According to DFT-PBE, a (110)-oriented surface of Li2Ba2Ge3 (#63) has a surface energy of 0.62 J/m2. According to DFT-PBE, a (001)-oriented surface of Cs2LiPt3Ga4 (#139) has a work function of 1.50 eV. At the hybrid DFT (HSE06) level, MgTeO4 (#30) shows a theoretical band gap of 3.38 eV. At the r2SCAN, against HSE06's band edges level, a H interstitial defect (H_i) in ZnRh2Se4 (#227) shows a defect's donor level, below the conduction-band bottom of 0.39 eV, an interstitial hydrogen's acceptor level above the valence-band top of 0.94 eV and a defect's deepest level, from the nearer band edge of 0.39 eV. According to DFT (r2SCAN), ScIr4In4 (#166) has a volume of 18.2 Å³/atom. According to r2SCAN+rVV10, Sr5Br8Cl2 (P4/n) has a volume of 30.3 Å³/atom. According to DFT (r2SCAN), MgSc3W6N12 (P312) has a magnetic moment of 0.00 μB/atom. At the RPBE level, a (001)-oriented surface of ThAgAu2 (#59) shows an adsorption energy of OH by RPBE of -1.66 eV. At the DFT code (r2SCAN) level, GaP doped with carbon to 10^17 atoms/cm³ and grown at a temperature of 900 °C (anion share 0) shows a log10 of the holes per cm³ of 16.98, an acceptor level of 0.0392 eV and a supersaturation of 0.120 eV. According to DFT (r2SCAN), GdAlSi (#109) has a magnetic moment of 0.00 μB/atom. According to DFT (r2SCAN), the (201) surface of LaCuC (C2/m) has a work function of 2.75 eV. According to DFT (r2SCAN), a (210)-oriented surface of B2 RuGa (#221) has a surface energy of 2.19 J/m2. According to vdW-DF3-opt2, GeO (#29) has a magnetic moment of 0.00 μB/atom. At the DFT (r2SCAN) level, a (011)-oriented surface of BaCaNi2Si2 (#26) (spin polarisation off) shows a surface energy of 0.74 J/m2. At the r2SCAN+rVV10 level, InAsO4 (#13) shows a volume of 10.7 Å³/atom. According to Quantum ESPRESSO (PBE, equivalent core), the +1%-strained surface with H-Si-S-Si-SH dimer units has a Si 2p shift of the right atom of 1.05 eV. At the DFT-PBE level, Cs2Cu9Te2Se5 (#107) shows a formation energy of -0.33 eV/atom. At the DFT (r2SCAN) level, Na3TaO4 (#13) shows a magnetic moment of 0.00 μB/atom. According to our DFT code (PBE-D4), Ge in FER-type silica with 2 Ge has a binding of CH3CN of 62.9 kJ/mol, a density of 2.02 g/cm³ and a largest sphere that passes of 3.9 Å. At the DFT (r2SCAN) level, NiAsP (Pmn21) shows a magnetic moment of 0.00 μB/atom. According to DFT-PBEsol, LaPdGe (#109) has a formation energy of -0.95 eV/atom. At the DFT (r2SCAN) level, Li2ZnCl4 (#65) shows a hole self-trapping energy of 0.82 eV and a depth of the self-trapped hole's level of 2.36 eV. According to HSE (33% exchange) defect energies with mass action, phosphorus-doped ZnTe with a dopant concentration of 10^17.05 cm⁻³, annealed at 400 °C after growth at 900 °C, an anion share of 0.4 and a hydrogen partial pressure of 10^0 bar has a log10 of the holes per cm³ of 17.07 and a supersaturation of -0.988 eV. At the DFT (r2SCAN) level, the O self-interstitial (O_i) in delafossite YCuO2 (#166) shows a binding energy of one added O atom of 0.86 eV, a volume that one added O atom takes up of 2.1 Å³, a change of the cell's net moment with one O atom added of 2 μB and a size of the change of volume on adding one O atom of 2.1 Å³. According to DFT-PBEsol, Pt2SnSb (#187) has a magnetic moment of 0.00 μB/atom. At the DFT (r2SCAN) level, rhombohedral NdOF (R-3m) (remark: 4f levels left out) shows a theoretical band gap of 4.94 eV. According to r2SCAN+rVV10, Pb2Ti7SnO20 (#13) has a formation energy of -2.75 eV/atom. According to DFT (r2SCAN), YOBr (Pmmn) has an electronic permittivity by r2SCAN of 3.24. At the DFT-PBE level, LaIr (Fm-3m) shows a magnetic moment of 0.00 μB/atom. According to our DFT code (r2SCAN), BAs, doped with 10^18.5 cm⁻³ Be, grown at 900 °C with anion share 1 (remark: in holes, at the solubility limit) has a log10 of the doping limit per cm³ of 19.52. According to r2SCAN+rVV10, a (10-10)-oriented surface of AgRhO2 (#194) (against: TiO2) has a semilocal ionisation energy of 5.16 eV and a semilocal electron affinity of 4.29 eV. At the rev-vdW-DF2 level, Pb7PtI16 (#2) shows a density of 6.11 g/cm³ and an energy above competing phases of 34 meV/atom.